First-principles data

Task: estimate the PET-OMat-S (machine-learned potential) result for LaScH4(11-20) [R-3m] (d_slab = 3.7 Å).
Answer: surface formation energy 0.72 J/m²

Task: estimate the CHGNet 0.3.0 (machine-learned potential) result for Zn3S2Se(11-20) [R3m] (d_slab = 3.9 Å).
Answer: surface formation energy 0.27 J/m²